First-principles data

Crystal & Space group & System & Method & Remark & Result & measured \\
\hline
W$_2$HI$_2$Br$_3$ & Cm & - & r²SCAN+U+rVV10 & - & crystal density 6.05 g cm⁻³; decomposition energy (negative if stable) 100 meV/atom & - \\
Bi$_2$AuS$_2$Cl$_3$ & C2/m & - & DFT-HSE06 & - & calculated electronic band gap 1.86 eV & - \\
BeB$_3$ & Ima2 & - & DFT-r2SCAN & - & formation enthalpy 0.17 eV per atom & - \\
CdAl$_2$SeS$_3$ & R-3m & - & DFT-r2SCAN & - & formation enthalpy -1.07 eV per atom & - \\
ZnIn$_2$Br$_4$ & P4$_2$/mcm & - & r²SCAN+rVV10 & - & calculated electronic band gap 2.51 eV & - \\
ScNbIn$_2$ & P4/mmm & - & DFT-r2SCAN & - & compression modulus 102 GPa & - \\
PtIn & P6/mmm & - & DFT-r2SCAN & - & volume per atom 20.5 Å^3/atom & - \\
Ba$_2$CaI$_6$ & Fm-3m & - & DFT-HSE06 & - & calculated E$_g$^dir 3.39 eV & - \\
Hf$_7$Ti$_5$Sb$_4$As$_2$ & Amm2 & - & DFT-r2SCAN & - & volume per atom 19.4 Å^3/atom & - \\
KInSn$_2$ & P2$_1$2$_1$2$_1$ & - & DFT-HSE06 & - & calculated electronic band gap 0.67 eV & - \\
Ba2SrMoO6 & R-3 & - & DFT-r2SCAN & - & crystal density 5.84 g cm⁻³; E$_{coh}$ 5.72 eV per atom & - \\
CoFeAlO$_4$ & Imma & start: HSE06 & spin-polarised G0W0 from HSE06 (with PBE+U's spin-orbit coupling added) & - & G0W0(HSE06) quasiparticle gap including SOC 3.29 eV; exchange splitting of the conduction band minimum from G0W0 on top of HSE06 including spin-orbit coupling 1.83 eV; onset of unoccupied d states measured from E$_C$ (G0W0+SOC, HSE06 starting point) 0.00 eV & - \\
NdIrSi$_3$ & I4mm & - & DFT-PBE & 4f moments left out & magnetic moment per atom 0.00 μ_B/atom & - \\
MgZnF$_4$ & I-4m2 & - & DFT-PBE & - & formation enthalpy -2.88 eV per atom & - \\
Ba$_2$Mn$_2$GeSb$_3$ & Imm2 & - & DFT-r2SCAN & - & crystal density 5.60 g cm⁻³; E$_{coh}$ 3.44 eV per atom & - \\
NbI$_3$Br & Cm & - & DFT-HSE06 & - & calculated E$_g$^dir 1.37 eV & - \\
Ba$_2$LaReO$_6$ & I4/m & - & DFT-r2SCAN & - & magnetic moment per atom 0.00 μ_B/atom & - \\
TaO2F & Pmma & - & r²SCAN+rVV10 & - & calculated electronic band gap 3.27 eV & TaO2F (Pm-3m): optical gap = 4.1 eV (powder, diffuse reflectance) \\
TaBO & P-3m1 & - & r²SCAN+rVV10 & - & crystal density 10.81 g cm⁻³; decomposition energy (negative if stable) 299 meV/atom; E$_{coh}$ 7.48 eV per atom; D(E$_F$) 0.20 per eV per atom & - \\
Th2MnAs2O2 & P-4m2 & - & DFT-r2SCAN & - & volume per atom 19.7 Å^3/atom & - \\
NiFeVO5 & C2/c & - & DFT-r2SCAN & - & magnetic moment per atom 0.00 μ_B/atom & - \\
LiBO$_2$ & Pna2$_1$ & - & DFT-r2SCAN & - & compression modulus 169 GPa & - \\
Pt$_4$B$_3$ & Cm & - & DFT-PBE & - & magnetic moment per atom 0.00 μ_B/atom & - \\
3R-LaCuO$_2$ & - & - & r²SCAN+D4 & - & crystal density 5.42 g cm⁻³; decomposition energy (negative if stable) 44 meV/atom & - \\
Ag$_4$ZrS$_4$ & P-43m & - & HSEsol & - & calculated E$_g$^dir 2.49 eV; crystal density 5.88 g cm⁻³; decomposition energy (negative if stable) 241 meV/atom & - \\
Zn2MnWO6 & R3 & - & r²SCAN+U & - & largest atom-resolved magnetic moment 4.11 Bohr magnetons; saturation magnetic polarisation J$_s$ 0.00 T; energy of the lowest non-ferromagnetic order relative to the ferromagnetic state -2 meV per magnetic atom & - \\
VO2 & Fd-3m & - & r²SCAN+U & - & crystal density 2.03 g cm⁻³; decomposition energy (negative if stable) 127 meV/atom; D(E$_F$) 0.20 per eV per atom & VO2 (P21/c): density = 4.65 g/cm³ \\
Mn$_3$O$_4$ & Cmmm & - & DFT-r2SCAN & - & crystal density 4.91 g cm⁻³; decomposition energy (negative if stable) 123 meV/atom; E$_{coh}$ 4.97 eV per atom; D(E$_F$) 0.20 per eV per atom & Mn3O4 (I41/amd): cohesive energy = 3226.6 kJ/mol, or 4.7774 eV per atom (298.15 K, atomisation enthalpy at 298 K); Mn3O4 (hausmannite, I41/amd): density = 4.856 g/cm³ \\
Cs$_3$CuO$_3$ & Imm2 & - & DFT-r2SCAN & - & magnetic moment per atom 0.00 μ_B/atom & - \\
Ir$_2$NbSb (100) surface & Fm-3m & another cut & r²SCAN+rVV10 & perhaps lowered by a distortion & γ$_{surf}$ 1.45 J/m² & - \\
Rb$_2$MoO$_4$ & C2/m & - & DFT-HSE06 & - & calculated E$_g$^dir 6.11 eV & - \\
NaLiNiF$_6$ & P321 & - & r²SCAN+U & - & calculated electronic band gap 2.88 eV & - \\